Calculated properties

With ωB97M-V//ωB97X-D3(BJ), we obtain for the gas-phase dissociative electron attachment e⁻ + HCOOMe → CH2OCHO + H⁻ (parent molecule: methyl formate) (remark: not checked against measurements) a reaction threshold energy from thermochemistry at 0 K of 3.43 eV.
Calculations on the gas-phase ion-pair formation e⁻ + GeCl(NH2) → Ge(NH2)⁺ + Cl⁻ + e⁻ with r2SCAN-D4//ωB97X-D3(BJ) (remark: not checked against measurements) yield a reaction threshold energy from thermochemistry at 0 K of 7.61 eV.
With B2GP-PLYP-D3(BJ)//ωB97X-D3(BJ), we obtain for the ionizing collision of an electron with a free NbOF molecule producing NbO + F⁺ + 2e (remark: not checked against measurements) a reaction threshold energy from thermochemistry at 0 K of 23.16 eV.
With r2SCAN-D4//ωB97X-D3(BJ), we obtain for the gas-phase dissociative electron attachment e⁻ + Hf(NMe2)2(NEtMe) → Hf(NMe2)(NEtMe)⁻ + NMe2 (remark: not checked against measurements) a reaction threshold energy from thermochemistry at 0 K of 3.70 eV.
Calculations on gas-phase negative ion formation via e⁻ + BH2Br → BHBr⁻ + H with r2SCAN-D4//ωB97X-D3(BJ) (remark: not checked against measurements) yield a reaction threshold energy from thermochemistry at 0 K of 3.56 eV.
With r2SCAN-D4//ωB97X-D3(BJ), we obtain for the gas-phase dissociative electron attachment e⁻ + MgCpBr → MgBr⁻ + Cp (remark: not checked against measurements) a reaction threshold energy from thermochemistry at 0 K of 1.97 eV.
Calculations on gas-phase negative ion formation via e⁻ + CF3SO3H → CF2SO2OH⁻ + F (parent molecule: trifluoromethanesulfonic acid) with ωB97M-V//ωB97X-D3(BJ) (remark: not checked against measurements) yield a reaction threshold energy from thermochemistry at 0 K of 2.65 eV.
With B2GP-PLYP-D3(BJ)//ωB97X-D3(BJ), we obtain for dissociative ionization of gas-phase SiHCl by electron impact to give SiCl⁺ + H + 2e⁻ (remark: not checked against measurements) a reaction threshold energy from thermochemistry at 0 K of 10.28 eV.
With ωB97M-V//ωB97X-D3(BJ), we obtain for the gas-phase dissociative electron attachment e⁻ + IrCp(PH3) → Ir(PH3) + Cp⁻ (remark: not checked against measurements) a reaction threshold energy from thermochemistry at 0 K of 1.46 eV.
Calculations on the gas-phase dissociative ionization e⁻ + SnH2(OMe) → SnH2⁺ (as loosely held pieces) + OCH3 + 2 e⁻ with r2SCAN-D4//ωB97X-D3(BJ) (remark: not checked against measurements) yield a reaction threshold energy from thermochemistry at 0 K of 10.01 eV.
Calculations on the gas-phase dissociative electron attachment e⁻ + GeMe3F → GeMe3⁻ + F with B2GP-PLYP-D3(BJ)//ωB97X-D3(BJ) (remark: not checked against measurements) yield a reaction threshold energy from thermochemistry at 0 K of 4.60 eV.
Calculations on the gas-phase dissociative ionization e⁻ + BF3(NHMe2) → BF3⁺ + HNMe2 + 2 e⁻ with ωB97M-V//ωB97X-D3(BJ) (remark: not checked against measurements; unsure, as CCSD(T) disagrees) yield a reaction threshold energy from thermochemistry at 0 K of 16.40 eV.
With PBE0-D3(BJ)//ωB97X-D3(BJ), we obtain for ion-pair production in the gas phase (e + CoF(CO)3 → Co(CO)3⁺ + F⁻ + e) (remark: not checked against measurements; a ground state's spin is unsure) a reaction threshold energy from thermochemistry at 0 K of 8.11 eV.
Calculations on gas-phase negative ion formation via e⁻ + SnF2Cl2 → SnF2Cl⁻ + Cl with CCSD(T)//ωB97X-D3(BJ) (remark: not checked against measurements) yield a reaction threshold energy from thermochemistry at 0 K of -0.54 eV.
With r2SCAN-D4//ωB97X-D3(BJ), we obtain for the gas-phase ion-pair formation e⁻ + In(NHMe) → In⁺ + NHMe⁻ + e⁻ (remark: not checked against measurements) a reaction threshold energy from thermochemistry at 0 K of 8.21 eV.
Calculations on gas-phase negative ion formation via e⁻ + POCl2 → POCl⁻ + Cl with CCSD(T)//ωB97X-D3(BJ) (remark: not checked against measurements) yield a reaction threshold energy from thermochemistry at 0 K of 0.23 eV.
Calculations on the loss of O⁻ from NbOCl2 on gas-phase electron attachment to leave neutral NbCl2 with B2GP-PLYP-D3(BJ)//ωB97X-D3(BJ) (remark: not checked against measurements) yield a reaction threshold energy from thermochemistry at 0 K of 6.14 eV.
Calculations on the gas-phase dissociative ionization e⁻ + TaEtCl3 → TaEtCl2 + Cl⁺ + 2 e⁻ with ωB97M-V//ωB97X-D3(BJ) (remark: not checked against measurements; a ground state's spin is unsure) yield a reaction threshold energy from thermochemistry at 0 K of 17.68 eV.
With r2SCAN-D4//ωB97X-D3(BJ), we obtain for the gas-phase dissociative ionization e⁻ + SnH2Cl → SnH2⁺ (as loosely held pieces) + Cl + 2 e⁻ (remark: not checked against measurements) a reaction threshold energy from thermochemistry at 0 K of 10.86 eV.
With ωB97M-V//ωB97X-D3(BJ), we obtain for the gas-phase ion-pair formation e⁻ + Sn(OH)(Me-amd) → Sn(OH)⁺ + Me-amd⁻ + e⁻ (Me-amd: N,N'-dimethylacetamidinato) (remark: not checked against measurements) a reaction threshold energy from thermochemistry at 0 K of 8.47 eV.
Calculations on the gas-phase dissociative ionization e⁻ + EtCpH → C6H7 (SMILES [CH2]C1=CC=CC1) + CH3⁺ + 2 e⁻ (parent molecule: 1-ethylcyclopentadiene) with ωB97M-V//ωB97X-D3(BJ) yield a reaction threshold energy from thermochemistry at 0 K of 12.70 eV.
With ωB97M-V//ωB97X-D3(BJ), we obtain for the gas-phase dissociative ionization e⁻ + AlH(tBu) → Al(tBu)⁺ + H + 2 e⁻ (remark: not checked against measurements) a reaction threshold energy from thermochemistry at 0 K of 8.79 eV.
Calculations on the gas-phase dissociative ionization e⁻ + Ti(C5Me5)(OMe)3 → Ti(OMe)3 + C5Me5⁺ + 2 e⁻ with PBE0-D3(BJ)//ωB97X-D3(BJ) (remark: not checked against measurements) yield a reaction threshold energy from thermochemistry at 0 K of 9.52 eV.
Calculations on dissociative ionization of gas-phase CoHF2 by electron impact to give CoHF⁺ + F + 2e⁻ with PBE0-D3(BJ)//ωB97X-D3(BJ) (remark: not checked against measurements) yield a reaction threshold energy from thermochemistry at 0 K of 14.02 eV.